DFT results

Task: estimate the r2SCAN+rVV10 result for an m-HfO₂ (1̄01) slab in vacuum (P21/c, 8 cation layers) (H₂O uptake: 2 per 35 Å² per face) (remark: not checked against measurements).
Answer: spacing between cation layers 1 and 2 (counted from the surface, mean of both faces) 1.890 Å, spacing between cation layers 2 and 3 (counted from the surface, mean of both faces) 2.006 Å, spacing between cation layers 3 and 4 (counted from the surface, mean of both faces) 1.972 Å and spacing between cation layers 4 and 5 (counted from the surface, mean of both faces) 1.969 Å

Task: estimate the r2SCAN+rVV10 result for a free-standing (110) film of 3 cation layers cut from rock salt (Fm-3m) AlN (bare) (remark: not checked against measurements).
Answer: spacing between cation layers 1 and 2 (counted from the surface, mean of both faces) 1.340 Å

Task: estimate the r2SCAN+rVV10 result for a slab model of the antipolar orthorhombic Pbca Hf₀.₅Zr₀.₅O₂ (201) surface (free-standing, 7 cation layers) (indexed with a = 10.0 Å, b = 5.2 Å, c = 5.1 Å, alternating Hf/Zr layers, no adsorbates) (remark: not checked against measurements).
Answer: spacing between cation layers 1 and 2 (counted from the face with the higher vacuum level) 1.708 Å, spacing between cation layers 2 and 3 (counted from the face with the higher vacuum level) 1.752 Å, spacing between cation layers 3 and 4 (counted from the face with the higher vacuum level) 1.782 Å, spacing between cation layers 4 and 5 (counted from the face with the higher vacuum level) 1.769 Å, spacing between cation layers 5 and 6 (counted from the face with the higher vacuum level) 1.781 Å and spacing between cation layers 6 and 7 (counted from the face with the higher vacuum level) 1.687 Å

Q: What does r2SCAN+rVV10 give for a vacuum-separated ZrO₂ (112) slab containing 8 cation planes and constructed from the tetragonal structure (space group P42/nmc) (indexed with a = 3.6 Å, b = 3.6 Å, c = 5.2 Å, 3 × (O → NH) per 37 Å² on each surface) (remark: not checked against measurements)?
A: The spacing between cation layers 1 and 2 (counted from the surface, mean of both faces) is 1.557 Å, the spacing between cation layers 2 and 3 (counted from the surface, mean of both faces) is 1.904 Å, the spacing between cation layers 3 and 4 (counted from the surface, mean of both faces) is 1.830 Å and the spacing between cation layers 4 and 5 (counted from the surface, mean of both faces) is 1.804 Å.

Task: estimate the r2SCAN+rVV10 result for an unsupported ultrathin film of alpha-phase Ga₂O₃ (corundum, R3̄c) consisting of 6 cation layers parallel to (112̄0) (indexing cell 5.0 Å × 5.0 Å × 13.4 Å, H₂O uptake of 2 per 39 Å² per side) (remark: not checked against measurements).
Answer: spacing between cation layers 1 and 2 (counted from the surface, mean of both faces) 2.513 Å, spacing between cation layers 2 and 3 (counted from the surface, mean of both faces) 2.493 Å and spacing between cation layers 3 and 4 (counted from the surface, mean of both faces) 2.496 Å

Task: estimate the r2SCAN+rVV10 result for a free-standing GeO₂(001) thin film (rutile, P42/mnm, 3 cation layers) (pristine surface, fixed symmetry) (remark: not checked against measurements; keeps its phase only while its symmetry is held).
Answer: spacing between cation layers 1 and 2 (counted from the surface, mean of both faces) 1.334 Å

Task: estimate the r2SCAN+rVV10 result for a free-standing (001) film of 7 cation layers cut from rutile (P42/mnm) TiO2 (bare) (remark: not checked against measurements).
Answer: spacing between cation layers 1 and 2 (counted from the surface, mean of both faces) 0.946 Å, spacing between cation layers 2 and 3 (counted from the surface, mean of both faces) 1.847 Å and spacing between cation layers 3 and 4 (counted from the surface, mean of both faces) 1.397 Å

Q: What does r2SCAN+rVV10 give for the 12-cation-layer free-standing (110) slab of NaCl-type MgO (Fm-3m) (pristine surface) (remark: not checked against measurements)?
A: The spacing between cation layers 1 and 2 (counted from the surface, mean of both faces) is 1.283 Å, the spacing between cation layers 2 and 3 (counted from the surface, mean of both faces) is 1.576 Å, the spacing between cation layers 3 and 4 (counted from the surface, mean of both faces) is 1.446 Å, the spacing between cation layers 4 and 5 (counted from the surface, mean of both faces) is 1.495 Å, the spacing between cation layers 5 and 6 (counted from the surface, mean of both faces) is 1.474 Å and the spacing between cation layers 6 and 7 (counted from the surface, mean of both faces) is 1.485 Å.

Task: estimate the r2SCAN+rVV10 result for a (101̄0) slab in vacuum with 6 cation layers cleaved from bulk wurtzite ZnO (space group P6_3mc) (2×1 in-plane cell, 1 excess O bonded as peroxide on each of the two surfaces per 34 Å²) (remark: not checked against measurements).
Answer: spacing between cation layers 1 and 2 (counted from the surface, mean of both faces) 2.779 Å, spacing between cation layers 2 and 3 (counted from the surface, mean of both faces) 2.792 Å and spacing between cation layers 3 and 4 (counted from the surface, mean of both faces) 2.796 Å

Q: What does r2SCAN+rVV10 give for free-standing Al₂O₃(100) (θ parent phase, C2/m, thickness of 5 cation layers) (pristine surface, indexed using lattice parameters 11.8, 2.9 and 5.6 Å) (remark: not checked against measurements)?
A: The spacing between cation layers 1 and 2 (counted from the face with the higher vacuum level) is 2.978 Å, the spacing between cation layers 2 and 3 (counted from the face with the higher vacuum level) is 2.846 Å, the spacing between cation layers 3 and 4 (counted from the face with the higher vacuum level) is 2.856 Å and the spacing between cation layers 4 and 5 (counted from the face with the higher vacuum level) is 2.839 Å.

Task: estimate the r2SCAN+rVV10 result for a free-standing (01-11) film of 6 cation layers cut from hexagonal (P-3m1) La2O3 (indexed on a 3.9 × 3.9 × 6.1 Å cell, 2×1 cell, with 3 × (O replaced by NH) on each face per 55 Å² cell) (remark: not checked against measurements).
Answer: spacing between cation layers 1 and 2 (counted from the surface, mean of both faces) 2.931 Å, spacing between cation layers 2 and 3 (counted from the surface, mean of both faces) 2.973 Å and spacing between cation layers 3 and 4 (counted from the surface, mean of both faces) 2.962 Å